r2SCAN on HSE06 geometries run on monoclinic HfO2 [P21/c], F on O's site next to Nb on Hf's site, charge 0, spin 1, on the O site with 3 Hf at a mean 2.08 Å, about C1 symmetry, nucleus: O with 3 Hf at 2.12 to 2.22 Å and 1 Nb at 2.17 Å, 2.17 Å from the atom with the most spin (remark: in a test radical the isotropic part was over 25% off the all-electron value) finished: isotropic ¹⁷O HFCC = -0.91 MHz, anisotropic ¹⁷O hyperfine coupling constant b (A∥ = a + 2b) = 1.31 MHz
optB88-vdW//rev-vdW-DF2 run on CH3CH2O on PF3-precovered Ru(0001) (2.9 PF3/nm²), 1.02 nm² cell (remark: the same calculation in rev-vdW-DF2 missed its lab check on clean surfaces) finished: formation energy relative to CH4(g), H2O(g) and H2(g) = 0.51 eV, shift in adsorption energy vs. the clean surface (positive if weaker) = -0.11 eV
ωB97X-D3(BJ) run on gas-phase NbH3Cl2 + SiH4 ligand-exchange product complex before dissociation into NbH4Cl and SiH3Cl, singlet finished: Si–Cl separation for the bond created by the reaction = 2.08 Å, Mayer bond index of the Si-Cl bond that the reaction creates = 1.12
HSE06 ΔSCF on r2SCAN+rVV10 geometries run on OH-terminated amorphous SiO2 (4.1 OH nm⁻²), I atom (in I2Ti; bonded to Ti; one of 2 alike) of the adsorbed product of the step O-H* + O-TiI3* → (O)2TiI2* + HI (earlier: TiI4 binds at O-H and loses I as HI), coverage 0.69 per nm² (remark: not checked against measurements; one small patch, and a learned potential made the glass; the surface is metastable, as it has a lower form; the product may have lower forms) finished: core-level I 3d5/2 binding-energy shift (relative to I bonded to Ti in gaseous titanium tetraiodide) = -0.53 eV